We ran r2SCAN on the zinc tin arsenide Zn2SnAs3 in Cc and found that its a is 7.093 angstrom, its cell length b is 12.26 angstrom, its c lattice constant is 7.051 angstrom, its mass per unit volume is 5.445 g/cc, its nearest-neighbor distance averaged over all atoms is 2.472 angstrom and its conventional unit cell angle β is 109.3 deg.
When a sulfur dopant on a selenium site (SSe) in cubic Na3PSe4 in I-43m (1 in 16) is calculated with r2SCAN, the a is 7.294 angstrom, the mean dopant–nearest-neighbour distance is 2.046 angstrom and the ΔV_atom/V_atom is -0.638 %.
We ran HSE06 on S substituting for O in Ca3SiO in Imma (8.33% S) and found that its a is 6.698 angstrom, its cell length b is 9.486 angstrom, its c lattice constant is 6.744 angstrom, its mean distance between the dopant and its 6 nearest neighbours is 2.581 angstrom and its ΔV_atom/V_atom is 2.888 %.
When Hf3TaSe4Te4 in Cm is calculated with r²SCAN+D3(BJ), the a is 14.61 angstrom, the cell length b is 3.781 angstrom, the c lattice constant is 13.10 angstrom, the mass per unit volume is 7.856 g/cc, the nearest-neighbor distance averaged over all atoms is 2.699 angstrom and the conventional unit cell angle β is 115.7 deg.
We ran r2SCAN on a fluorine dopant on a carbon site (FC) in NaCl-type HfC (6.25% F) and found that its a is 4.649 angstrom, its mean distance between the dopant and its 6 nearest neighbours is 2.454 angstrom and its ΔV_atom/V_atom is 0.547 %.
We ran r2SCAN on the vanadium rhodium carbide V2RhC in R3m and found that its a is 2.858 angstrom, its c lattice constant is 19.35 angstrom, its mass per unit volume is 7.891 g/cc, its nearest-neighbor distance averaged over all atoms is 2.162 angstrom and its separation of the closest pair of atoms is 2.002 angstrom.
We ran r2SCAN on ordered In0.375Ga0.625Sb in P3m1 and found that its a is 4.434 angstrom and its c lattice constant is 29.35 angstrom.
We ran r2SCAN on an arsenic dopant on a silicon site (AsSi) (site 1 of 2) in titanium silicide Ti2Si3 in Fmmm (1 in 18) and found that its a is 6.943 angstrom, its cell length b is 7.028 angstrom, its c lattice constant is 12.09 angstrom, its mean distance between the dopant and its 10 nearest neighbours is 2.723 angstrom and its ΔV_atom/V_atom is 0.768 %.
We ran r²SCAN+D3(BJ) on the palladium indium fluoride PdInF6 in C2/m and found that its a is 5.271 angstrom, its cell length b is 8.173 angstrom, its c lattice constant is 5.209 angstrom, its mass per unit volume is 5.122 g/cc, its nearest-neighbor distance averaged over all atoms is 1.992 angstrom and its mean Pd–neighbor distance (6 nearest neighbors) is 2.025 angstrom.
When a tin dopant on a phosphorus site (SnP) in calcium gold phosphide CaAuP in P63/mmc (1 in 8) is calculated with r2SCAN, the a is 4.289 angstrom, the c lattice constant is 8.090 angstrom, the mean distance between the dopant and its 3 nearest neighbours is 2.623 angstrom and the ΔV_atom/V_atom is 3.026 %.
When ordered In0.5Ga0.25Al0.25N in P-42m is calculated with r2SCAN, the a is 4.687 angstrom and the c lattice constant is 4.758 angstrom.
When the Sc-Pt-Cu-Ga compound Sc4PtCu2Ga in R-3m is calculated with r2SCAN, the a is 4.630 angstrom, the c lattice constant is 22.73 angstrom, the mass per unit volume is 6.752 g/cc, the nearest-neighbor distance averaged over all atoms is 2.803 angstrom and the separation of the closest pair of atoms is 2.785 angstrom.
We ran r2SCAN on a silicon dopant on a boron site (SiB) in CaInB2O6 in R-3 (1 in 8) and found that its a is 4.900 angstrom, its c lattice constant is 16.49 angstrom, its mean distance between the dopant and its 3 nearest neighbours is 1.675 angstrom and its ΔV_atom/V_atom is -0.964 %.
When an indium dopant on a silicon site (InSi) in monoclinic Pt3Si (1 in 8) is calculated with r2SCAN, the a is 7.810 angstrom, the cell length b is 7.835 angstrom, the c lattice constant is 5.444 angstrom, the mean distance between the dopant and its 6 nearest neighbours is 2.652 angstrom and the ΔV_atom/V_atom is 1.287 %.
We ran r2SCAN on an arsenic dopant on a phosphorus site (AsP) (next to 6 Rh and 3 Ti) in titanium rhodium phosphide TiRhP in P31m (1 in 9) and found that its a is 6.270 angstrom, its c lattice constant is 3.674 angstrom, its mean distance between the dopant and its 9 nearest neighbours is 2.544 angstrom and its ΔV_atom/V_atom is 1.183 %.
When an oxygen dopant on a nitrogen site (ON) (site 1 of 3) in HfZrCN in P3m1 (1 in 9) is calculated with r2SCAN, the a is 3.273 angstrom, the c lattice constant is 16.00 angstrom, the mean distance between the dopant and its 6 nearest neighbours is 2.400 angstrom and the ΔV_atom/V_atom is 0.190 %.